DFT results

crystal, symmetry, system, method, remark, mean outward NN displacement Δr around the defect [Å], largest atomic shift in the host crystal [Å]
W3Mo3Al2, No. 155, "neutral antisite Al on the Mo sublattice (Al_{Mo}), cell size N_atoms = 32", r²SCAN, -, -0.001, 0.027
Sr2MgRhO6, No. 87, "neutral O vacancy (V_{O}) (4-fold site), cell size N_atoms = 30", r²SCAN, not the ground state, 0.145, 0.396
Pd2CuSn, P4/mmm, "neutral Cu vacancy, 32-atom cell", r²SCAN, -, -0.011, 0.080
Ga7AlTeSe7, No. 156, "neutral Ga vacancy (V_{Ga}) (site 4 of 7), cell size N_atoms = 48", r²SCAN+D3(BJ), -, -0.589, 1.197